We ran r²SCAN+rVV10 on Sr2MgPt [No. 160] and found that its average atomic basin volume of strontium from Bader analysis is 35.3 Å3, its average atomic basin volume of magnesium from Bader analysis is 13.9 Å3 and its average atomic basin volume of platinum from Bader analysis is 53.9 Å3.
We ran r²SCAN on Ti2NiAl3 [No. 194] and found that its average atomic basin volume of titanium from Bader analysis is 12.5 Å3, its average atomic basin volume of nickel from Bader analysis is 24.2 Å3 and its average atomic basin volume of aluminum from Bader analysis is 13.3 Å3.
When Mg3Rh4Ga [No. 166] is calculated with r²SCAN, the average atomic basin volume of magnesium from Bader analysis is 5.0 Å3, the average atomic basin volume of rhodium from Bader analysis is 21.8 Å3 and the average atomic basin volume of gallium from Bader analysis is 12.1 Å3.
When YMg4Ag [Pmma] is calculated with r²SCAN, the average atomic basin volume of yttrium from Bader analysis is 22.4 Å3, the average atomic basin volume of magnesium from Bader analysis is 15.6 Å3 and the average atomic basin volume of silver from Bader analysis is 50.8 Å3.
We ran r²SCAN on Ru3AlGe2 [P4/mmm] and found that its average atomic basin volume of ruthenium from Bader analysis is 17.2 Å3, its average atomic basin volume of aluminum from Bader analysis is 5.1 Å3 and its average atomic basin volume of germanium from Bader analysis is 11.9 Å3.
We ran r²SCAN+rVV10 on PbIn2PaCl8 [P2/m] and found that its average atomic basin volume of lead from Bader analysis is 25.0 Å3, its average atomic basin volume of indium from Bader analysis is 30.8 Å3, its average atomic basin volume of protactinium from Bader analysis is 19.8 Å3 and its average atomic basin volume of chlorine from Bader analysis is 32.2 Å3.
We ran r²SCAN on Mn2ZnC [No. 160] and found that its average atomic basin volume of manganese from Bader analysis is 10.4 Å3, its average atomic basin volume of zinc from Bader analysis is 15.6 Å3 and its average atomic basin volume of carbon from Bader analysis is 9.3 Å3.
When Sc6Sb5As [No. 12] is calculated with r²SCAN, the average atomic basin volume of scandium from Bader analysis is 12.1 Å3, the average atomic basin volume of antimony from Bader analysis is 37.9 Å3 and the average atomic basin volume of arsenic from Bader analysis is 33.0 Å3.